DFT results

Q: What does HSE06 give for Se on As's site next to interstitial H in zinc-blende GaAs (space group F-43m) (net spin 0 μB at charge +2 and 1 μB at charge +1, in a metastable form at charge +1) (remark: one charge is never the lowest (negative U); the pair isn't bound at some charges; such barriers missed their lab check, and real ones can be far lower)?
A: The ΔEb for e⁻ capture (Marcus), initial charge state +2 is 0.00 eV, the classical thermal barrier for hole capture from the 1D configuration-coordinate model, starting charge state +1 is 0.29 eV and the ΔEb for h⁺ capture (Marcus), initial charge state +1 is 0.29 eV.

Task: estimate the HSE06 result for the scandium–fluorine complex (Sc_{Ga}–F_{i}) in gallium mononitride (total magnetic moment 1 μB for q = 0 and 0 μB for q = -1) (remark: one charge is never the lowest (negative U); from an extrapolated curve; such barriers missed their lab check, and real ones can be far lower).
Answer: ΔEb for e⁻ capture (Marcus), initial charge state 0 0.21 eV, classical thermal barrier for hole capture from the 1D configuration-coordinate model, starting charge state -1 0.13 eV and ΔEb for h⁺ capture (Marcus), initial charge state -1 0.17 eV